At the PBEsol at r2SCAN's lattice level, C substituting for O next to B substituting for Si in quartz (SiO2) (P3_221) (charge 0, C1 symmetry, local vibrational mode: the highest of 3, mainly a stretch of O-B) (remark: its lab check passed, but had no case like this) shows a harmonic wavenumber of 1356 cm-1.

At the DFT (PBEsol) level, the band of the Hf-O stretch of O bonded to Hf and Si (mixed with the motion of the slab's own bonds; one mode per cell) at the reacting site after the step O-H* + Hf(NEtMe)4 → O-Hf(NEtMe)3* + HNEtMe on Si(100)-2×1 saturated with one OH and one H per dimer (OH groups aligned on one side of the row) (A_cell = 1.2 nm²) (remark: the product may have lower forms) shows a harmonic wavenumber of 457 cm-1.

At the r2SCAN+rVV10 level, the band of the antisymmetric Si-N stretch of NH bonded to two Si (mixed with the bend of NH bonded to two Si; one mode per cell) at the reacting site after the step N-H* + MoCl5 → N-MoCl4* + HCl on β-Si3N4(0001) functionalized with NH2 at 6.0/nm² and NH at 6.0/nm² (A_cell = 1.5 nm²) (remark: such values missed their lab check in r2SCAN+rVV10; the product may have lower forms; less sure, as it couples to atoms that were held) shows a harmonic wavenumber of 936 cm-1.

At the RPBE at r2SCAN's lattice level, Si on Zn's site in wurtzite ZnO (P63mc) (charge +2, C3v symmetry, local vibrational mode: the 3rd highest of 3, mostly of atoms other than the defect's Si) (remark: its lab check passed, but had no case like this) shows a harmonic wavenumber of 762 cm-1.